Within DFT (PBEsol), a neutral missing Cl atom in RbMnCl2Br (space group #140) (30-atom cell) (remark: doubtful) is found to have a total magnetic moment per cell of 0.019 Bohr magnetons and a highest spin moment of any atom of 4.176 Bohr magnetons.
A neutral missing Bi atom in AuNiBi2 (space group #164) (36-atom cell) was studied in HSE06 hybrid DFT (remark: doubtful), where its electronic density of states near the Fermi level (within about 0.4 eV) equals 0.374 states/eV per atom.
Within r²SCAN+D3(BJ), a nanosheet of VCdI4 (space group #12) (1 layer) is found to have an E_vac − E_CBM of 4.02 eV.
The (010) surface of YAlN2 (space group Pna21) (10.5 Å film) was studied in HISS+SOC, where its ionization potential equals 4.85 eV.
The (100) surface of VPd (space group Pnma) (4.6 Å film) was studied in vdW-DF3-opt2, where its electronic density of states near the Fermi level (within about 0.2 eV) equals 0.989 states/eV per atom.
Within CAM-B3LYP, a neutral Sb vacancy in CsKAgSb (space group P21/m) (32-atom cell) (remark: doubtful) is found to have a computed widest gap in the density of states around E_F of 2.142 eV, a computed electronic gap between occupied and empty levels of 2.142 eV and a total magnetic moment per cell of 1 Bohr magnetons.
Within r2SCAN meta-GGA, LaY2Mn4Sn4 (space group Immm) is found to have an average volume per atom of 23.5 A^3/atom.
Within rVV10, a P substitutional on S (site 6 of 8) in TiSn3S8 (space group #156) (1 in 24) (remark: doubtful: the moment doesn't fit the electron count, so bands are partly filled on this k-mesh) is found to have a computed widest gap in the density of states around E_F of 0.232 eV and a computed electronic gap between occupied and empty levels of 0.000 eV.
NbMoS2Se2 (space group Cm) was studied in DFT-LDA (remark: doubtful: it includes the strain energy of another functional's geometry), where its E_form equals -0.98 eV per atom.
The (101) facet of Ca5Zn4Ga (space group #123) (10.6 Å film) was studied in r²SCAN+SOC, where its electronic density of states near the Fermi level (within about 0.2 eV) equals 0.536 states/eV per atom.
Within BEEF-vdW, the (110) surface of quaternary Heusler CrFeCoGe (space group F-43m) (4.0 Å film) (remark: doubtful) is found to have a computed band gap of 0.00 eV.
Within vdW-DF-C09, a neutral Pd-on-Ta antisite in Ta2Pd9Au (space group P4/mmm) (24-atom cell) is found to have an electronic density of states near the Fermi level (within about 0.4 eV) of 0.684 states/eV per atom.